Simulation summary

r2SCAN gives Ga5AlZn2Ti4 [Cm] a DOS within ~0.4 eV of EF of 0.412 states/eV per atom and a Ti2ZnAl3–Ti2ZnGa3 mixing energy (Cmmm endmembers as reference) of -2.582 meV atom⁻¹.
HISS gives Ba2CuO3 [Immm] a DOS within ~0.4 eV of EF of 0.096 states/eV per atom.
PET-OMat-S (machine-learned potential) predicts that Mo4AsP7 [P1] has a formation energy per atom of -0.48 eV atom⁻¹.
r2SCAN+SOC predicts that a neutral nitrogen-site vacancy (next to 3 Hf and 3 Zr) in MoZrHfN3 [P-6m2] (cell size N_atoms = 48) has a DOS within ~0.4 eV of EF of 0.509 states/eV per atom.
OFR2 predicts that a neutral F vacancy in BaSrCu2S2F2 [P4mm] (32-atom cell) (remark: doubtful) has a total magnetic moment per cell of 0.998 Bohr magnetons.
PBEsol+SOC predicts that Pt2Co [I41/amd] has a magnetic moment of 0.84 μB per atom.
HISS predicts that a (111) film of Rb2ZrBr6 (about 12 Å thick (on the ordered crystal's own axes), with Tl for the outermost Rb) has a calculated direct band gap of 4.367 eV.
PET-OMat-S+D3(BJ) (machine-learned potential) predicts that the (100) surface plane of MnMg4STe4 [I-4] (t_film = 14.7 Å) has a γ_surf of 0.75 J m⁻².
PBEsol predicts that the (101) surface plane of VTi4Ge3 [I4/mcm] (t_film = 6.6 Å) has a WF of 3.86 eV.
PET-OMat-S (machine-learned potential) gives the (10-11) surface plane of Sm2O2S (samarium oxysulfide) [P-3m1] (t_film = 5.9 Å) a γ_surf of 1.38 J m⁻².
PBEsol gives AlCo4Sc [F-43m] a DOS within ~0.4 eV of EF of 1.215 states/eV per atom, a spin polarization near the Fermi level of -41.35 % and a highest spin moment of any atom of 0.885 Bohr magnetons.
optB88-vdW gives a neutral Si vacancy in ZrRu2Si2 [I4/mmm] (25-atom cell) a DOS within ~0.4 eV of EF of 0.529 states/eV per atom.
LDA predicts that the (010) surface plane of Ga3InN2As2 [Cm] (t_film = 3.6 Å) (remark: doubtful: it includes the strain energy of another functional's geometry) has a γ_surf of 0.12 J m⁻².
LDA predicts that substitutional germanium on the silicon site in CaSiN2 (calcium silicon nitride) [I-42d] (site fraction 1/16) (remark: doubtful: it includes the strain energy of another functional's geometry) has a substitution energy E_sub of 2.44 eV.
HSE06 gives the (10-10) surface plane of NiAgK2Br6 [R-3] (t_film = 4.2 Å) (remark: doubtful: it includes the strain energy of another functional's geometry) a γ_surf of 0.09 J m⁻².
optB88-vdW gives substitutional zinc on the magnesium site in Rh3WMg2 [P4/mmm] (site fraction 1/8) (remark: doubtful: it includes the strain energy of another functional's geometry) a substitution energy E_sub of 0.04 eV.
PBEsol gives the (110) surface of NiAlP [F-43m] (3.8 Å film) a γ_surf of 1.35 J m⁻².
When undoped Bi2BaO6 (P-31m) is measured, the optical gap is 1.93 eV (diffuse reflectance). HSE06 predicts that substitutional selenium on the oxygen site in Bi2BaO6 [P-31m] (site fraction 1/18) has a calculated largest energy gap near the Fermi level of 1.666 eV and a calculated E_LUMO − E_HOMO of 1.666 eV.
PBEsol gives Sn6Ge2Te5Se3 [Immm] (remark: doubtful: the cell and its end members may not have kept one structure) a Sn3GeTe4–Sn3GeSe4 mixing energy (P4/mmm endmembers as reference) of 11.52 meV atom⁻¹.
MACE-MPA-0 (machine-learned potential) predicts that InCa3O [P63/mmc] (remark: without LO-TO splitting) has a highest optical phonon frequency at Γ of 423 cm^-1.
HLE17 gives a sheet of CrSCl [P3m1] (1 layer) a magnetic moment of 1.00 μB per atom.
PBEsol+DMFT gives the (100) surface plane of VZr2Si2 [P4/mbm] (t_film = 13.3 Å) a largest lasting magnetic moment of any d shell in the paramagnetic regime of 2.241 Bohr magnetons and an instantaneous d-shell moment (maximum over sites) of 2.772 Bohr magnetons.
TASK gives the (110) surface of AlBiS2 [P2/c] (9.6 Å film) a calculated band-gap energy of 1.11 eV.
PBEsol gives the (101) surface plane of scheelite-type lutetium vanadate (t_film = 4.5 Å) an ionization energy of 7.14 eV.